Calculations on a substitutional Zn impurity at the Sn site paired with the H interstitial in cassiterite (SnO2) (net charge -1 e) with r²SCAN (remark: such values missed their lab check, which had only other elements) yield an initial-state Sn 3d binding-energy shift from the perfect crystal (one atom 2.7 Å from the defect's centre) of -0.25 eV, an initial-state Sn 3d binding-energy shift from the perfect crystal (one atom 3.1 Å from the defect's centre) of -0.39 eV, an initial-state Sn 3d binding-energy shift from the perfect crystal (one atom 3.2 Å from the defect's centre) of -0.14 eV, an initial-state Sn 3d binding-energy shift from the perfect crystal (one atom 3.8 Å from the defect's centre) of -0.69 eV and an initial-state Sn 3d binding-energy shift from the perfect crystal (one atom 4.5 Å from the defect's centre) of -0.47 eV.

Calculations on interstitial H next to interstitial H in α-SnO in P4/nmm (charge +2) with r²SCAN (remark: such values missed their lab check, which had only other elements) yield an initial-state Sn 3d binding-energy shift from the perfect crystal (one atom 4.5 Å from the defect's centre, the lower in value of 2 sorts there) of 0.40 eV, an initial-state Sn 3d binding-energy shift from the perfect crystal (one atom 4.5 Å from the defect's centre, the higher in value of 2 sorts there) of 0.56 eV and an initial-state Sn 3d binding-energy shift from the perfect crystal (one atom 4.7 Å from the defect's centre) of 0.47 eV.